We ran DFT-HSE06 on oxygen vacancy with 2 incorporated hydrogen atoms near the interface of amorphous HfO2 on amorphous InGa3Zn2O8 (1.0 Å from interface 1 on the amorphous HfO2 side) (remark: one site in one model; a metastable level; the passivant doesn't stay bonded at the defect; this method missed its lab check) and found that its +3/+2 CTL referenced to the VBM of amorphous InGa3Zn2O8 is 0.85 eV.

We ran TASK on V_O with added S near the a-Al2O3/a-InGa3Zn2O8 interface (0.7 Å from interface 1 on the amorphous Al2O3 side) (remark: one site in one model; a metastable level in HSE06; the glass itself may hold the carrier; includes a wider rearrangement of the stack; the same calculation in HSE06 missed its lab check) and found that its +1/0 CTL referenced to the VBM of amorphous InGa3Zn2O8 is 0.30 eV.